| Crystal | System | Theory | Shortest bond length between an C atom of the adsorbate and an Ru atom of the surface [Å] | Shortest bond length between an O atom of the adsorbate and an Ru atom of the surface [Å] | Largest change in C-O bond length on adsorption [Å] |
|---|---|---|---|---|---|
| CO₂ on clean Ru(0001) | molecular adsorbate, areal density 0.99 nm⁻² | r²SCAN+rVV10 | 2.08 | 2.12 | 0.128 |